- LiPdSn2 (space group No. 225): DFT-LDA density of states within about 0.2 eV of the Fermi level 0.442 states/eV per atom, mean Fermi velocity 7.854 10⁵ m/s
- Li2MnCoAs2 (space group No. 115): DFT (PBE) (remark: doubtful) density of states within about 0.2 eV of the Fermi level 0.599 states/eV per atom, spin polarisation near the Fermi level -10.75 %, largest spin moment on one atom 2.385 μB
- La2ZnPbSi2 (space group No. 44), constrained to the La2HgPbSi2 lattice: optB88-vdW density of states within about 0.2 eV of the Fermi level 0.426 states/eV per atom
- SrZn2Ge2 (space group No. 139), pressure: 1.5 GPa: DFT-LDA density of states within about 0.2 eV of the Fermi level 0.229 states/eV per atom
- Co2GeSi (space group P21/m): DFT (PBEsol) density of states within about 0.2 eV of the Fermi level 0.618 states/eV per atom, spin polarisation near the Fermi level -14.65 %, largest spin moment on one atom 0.272 μB
- ordered Ta0.5Nb0.5N (space group No. 123): WC (remark: doubtful) density of states within about 0.2 eV of the Fermi level 0.447 states/eV per atom
- Ni3Al5 (space group No. 123), +2% isotropic strain within the (001) plane: DFT (PBEsol) (remark: doubtful: the k-mesh, or the interpolation on it, may be too coarse) density of states within about 0.2 eV of the Fermi level 0.286 states/eV per atom
- LaPd2As2 (space group I4/mmm), on the lattice of CaPd2As2: DFT (PBE) density of states within about 0.2 eV of the Fermi level 0.329 states/eV per atom
- WNb (space group No. 74): DFT (PBE) density of states within about 0.2 eV of the Fermi level 0.616 states/eV per atom, mean Fermi velocity 6.610 10⁵ m/s, Drude plasma energy (mean over directions) 7.128 eV, resistivity times mean free path, ρλ (mean over directions) 7.746 10⁻¹⁶ Ω m²
- W3GeSi5 (space group No. 8), +1.5% [010] uniaxial strain: DFT-LDA (remark: doubtful) density of states within about 0.2 eV of the Fermi level 0.094 states/eV per atom
- 1T-titanium diselenide (space group No. 164): DFT-LDA density of states within about 0.2 eV of the Fermi level 0.322 states/eV per atom, mean Fermi velocity 4.530 10⁵ m/s
- CrTiHfN3 (space group No. 107), +4.5% shear deformation between [110] and [001]: DFT (PBEsol) density of states within about 0.2 eV of the Fermi level 0.356 states/eV per atom, spin polarisation near the Fermi level -7.19 %, largest spin moment on one atom 2.131 μB, energy relative to the unstrained cell 7.338 meV/atom, shear stress 5.261 GPa
- HfVN2 (space group No. 44): DFT (PBE) density of states within about 0.2 eV of the Fermi level 0.486 states/eV per atom, mean Fermi velocity 1.985 10⁵ m/s, spin polarisation near the Fermi level -22.69 %, largest spin moment on one atom 0.456 μB
- GeSi3C3Sn (space group Pmm2), +3% uniaxial strain along [100]: DFT-LDA density of states within about 0.2 eV of the Fermi level 0.149 states/eV per atom
- calcite-type VBO3 (space group R-3c), -1.2% biaxial strain in the (0001) plane: DFT (PBEsol) density of states within about 0.2 eV of the Fermi level 0.399 states/eV per atom, spin polarisation near the Fermi level 100 %, largest spin moment on one atom 1.545 μB, energy relative to the unstrained cell 3.382 meV/atom, mean in-plane stress, positive in tension -5.070 GPa
- Ti6GaPb (space group No. 187): DFT-LDA (remark: doubtful) density of states within about 0.2 eV of the Fermi level 0.891 states/eV per atom
- MnCo7 (space group Cmm2), +3% uniaxial strain along [100], other dimensions held: r2SCAN meta-GGA density of states within about 0.2 eV of the Fermi level 0.994 states/eV per atom, spin polarisation near the Fermi level -72.71 %, largest spin moment on one atom 3.447 μB
- TaMoS4 (space group No. 187), -3.6% equibiaxial strain in (0001), other strain components zero: DFT (PBE) density of states within about 0.2 eV of the Fermi level 0.388 states/eV per atom
- ZrV3Si4 (space group Pm), on the lattice of ZrTi3Si4: DFT (PBE) density of states within about 0.2 eV of the Fermi level 0.885 states/eV per atom
- Nb3Mo3AgAl (space group No. 25): rSCAN density of states within about 0.2 eV of the Fermi level 1.019 states/eV per atom
- ordered NiGe0.5Si0.5 (space group No. 11): DFT (PBE) density of states within about 0.2 eV of the Fermi level 0.292 states/eV per atom
- potarite (PdHg) (space group No. 123), +3% isotropic strain within the (001) plane: DFT (PBE) density of states within about 0.2 eV of the Fermi level 0.415 states/eV per atom, mean Fermi velocity 7.358 10⁵ m/s, energy relative to the unstrained cell 7.825 meV/atom, mean in-plane stress, positive in tension 1.341 GPa
- AlCu (space group No. 166), +1% isotropic strain within the (10-10) plane: DFT-LDA density of states within about 0.2 eV of the Fermi level 0.316 states/eV per atom
- Sr2ZrNbO6 (space group No. 123): DFT (PBE) density of states within about 0.2 eV of the Fermi level 0.229 states/eV per atom